Computed values

PET-MAD-S 1.6 (machine-learned potential) run on Hf4AgCu (#12), (100) surface, 5.7 Å film finished: E_surf = 2.81 J/m²
r2SCAN meta-GGA run on full-Heusler TiAlRu2, (110) surface, 8.5 Å film (remark: doubtful: it includes the strain energy of another functional's geometry) finished: E_surf = 2.49 J/m²
DFT-LDA run on Hf4CN (#65), (010) surface, 7.6 Å film finished: E_surf = 2.64 J/m²
GGA-PBE run on CdZn4STe4 (#44), (100) surface, 6.5 Å film finished: E_surf = 0.27 J/m²
DFT-LDA run on Li3Sb (#194), (11-20) surface, 4.6 Å film finished: E_surf = 0.58 J/m²
WC run on Pt2GeSi (Pmn21), (100) surface, 7.3 Å film (remark: doubtful: it includes the strain energy of another functional's geometry) finished: E_surf = 1.59 J/m²
r2SCAN meta-GGA run on thortveitite (Sc2Si2O7) (C2/m), (110) surface, 10.1 Å film (remark: doubtful: it includes the strain energy of another functional's geometry) finished: E_surf = 1.03 J/m²
PET-OMat-S (machine-learned potential) run on low quartz (SiO2), (0001) surface, 9.2 Å film finished: E_surf = 2.24 J/m²; vs measured: SiO2 (quartz, P3121): mean surface energy = 0.78 J/m² (powder)